Simulation summary

Bi2S2Te [R3m], Ti_Bi (next to 3 S and 3 Te), site fraction 1/14 / rev-vdW-DF2 (remark: doubtful) / calculated widest gap near the Fermi level: 0.538 eV
YSc7N8 [P4/mmm], O_N (site 2 of 5), 6.25% O doping / HSE06 (remark: doubtful) / calculated widest gap near the Fermi level: 0.731 eV
Fr2VOF5 [I4mm] / HSE06+SOC / calculated widest gap near the Fermi level: 4.594 eV / calculated gap between filled and empty levels: 4.594 eV
Cs2CuMnCl6 [I4/mmm] / OFR2 / calculated widest gap near the Fermi level: 0.934 eV / calculated gap between filled and empty levels: 0.000 eV
ZrGeO4 [I41/a] / r2SCAN+D3(BJ) / calculated widest gap near the Fermi level: 4.635 eV / calculated gap between filled and empty levels: 4.635 eV
LaSAt [R-3m], As_S, site fraction 1/8 / MS1 / calculated widest gap near the Fermi level: 1.736 eV / calculated gap between filled and empty levels: 0.565 eV
Sn3Br2I4 [P-3m1], Se_Br, 25% Se doping / BEEF-vdW / calculated widest gap near the Fermi level: 1.214 eV / calculated gap between filled and empty levels: 0.000 eV
Ba2FeTaO6 [Fm-3m], neutral Fe-on-Ta antisite, 40-atom cell / HISS (remark: not the ground state) / calculated widest gap near the Fermi level: 1.563 eV / calculated gap between filled and empty levels: 1.563 eV / net spin moment of the cell: 23 μB / largest spin moment on one atom: 4.305 μB
pyrochlore Lu2Ge2O7 [Fd-3m], Ga_Ge, site fraction 1/8 / PBEsol / calculated widest gap near the Fermi level: 3.410 eV / calculated gap between filled and empty levels: 0.000 eV
tetragonal GeO2, Pd_Ge, site fraction 1/16 / B3PW91 / calculated widest gap near the Fermi level: 3.682 eV / calculated gap between filled and empty levels: 3.682 eV [measured: undoped GeO2 (rutile, P42/mnm): optical gap = 5.35 eV (direct-allowed transition)]
cubic CaSiO3 perovskite, W_Si, site fraction 1/8 / r2SCAN+rVV10 (remark: doubtful: the run may have ended in a false, metastable or unconverged electronic or spin state) / calculated widest gap near the Fermi level: 2.869 eV / calculated gap between filled and empty levels: 0.000 eV
fergusonite LuNbO4 / r2SCAN+D3(BJ)-ATM / calculated widest gap near the Fermi level: 4.169 eV / calculated gap between filled and empty levels: 4.169 eV